With LAK, we obtain for NbSiC2 (P3m1) (remark: doubtful: it includes the strain energy of another functional's geometry) a formation energy of -0.07 eV/atom. With PBEsol, we obtain for EuScMn₄P₄ (#10) a shortest distance from P to its first shell of neighbours of 2.220 Å and a longest distance from P to its first shell of neighbours of 2.298 Å. Calculations on TaTiAl₂ (#139) with PBE+SOC yield a density of states within about 0.2 eV of the Fermi level of 0.645 states/eV per atom and a mean Fermi velocity of 3.697 10⁵ m/s. Calculations on Ga₂AlAs₃ (#8) (-0.5% uniaxial strain along [100]) with PBE yield a hole mass (harmonic mean over directions) of 0.095 m_e, an energy relative to the unstrained cell of 0.197 meV/atom and a uniaxial stress, positive in tension of -0.519 GPa.